According to transition-state theory on r²SCAN+rVV10, the reaction Ru(tmm)(CO)3 → Ru(tmm)(CO)2* + CO (Ru(tmm)(CO)3 = tricarbonyl(trimethylenemethane)ruthenium) at a full inhibitor layer of acetic acid (bound by AcOH + OH* → C2H3O2* + H2O; 6.7 per nm²), less one molecule per cell, on amorphous HfO2 with 6.7 OH per nm² (1.19 nm² cell, gas at 10 Pa) (remark: not checked against measurements; a surface atom is drawn up, over an unknown barrier; from a constrained structure, not a true saddle; one patch of a glass that a learned potential made; with estimated vibrations) has a log₁₀ of the Arrhenius prefactor for the surface reaction starting from the adsorbed state, in s⁻¹, at 250 °C of 13.2 and a log10 of the first-order rate constant for reaction of the adsorbed species, in s⁻¹, at 250 °C of -32.9.

At the DD-r²SCAN level, the Sn-Li pair (Sn_Ga–Li_Zn) in InGaZnO4 (space group P2/m, monoclinic) (ordered cation sublattice, most stable configuration taken separately for each charge state) (remark: the pair may not be bound; not checked against measurements) shows a transition level ε(2+/+) measured from the VBM of 0.65 eV, a pressure coefficient of the (+2/+1) charge transition level with respect to the valence band edge of -28 meV/GPa and a pressure derivative of the (+2/+1) level depth below the conduction-band minimum of 51 meV/GPa.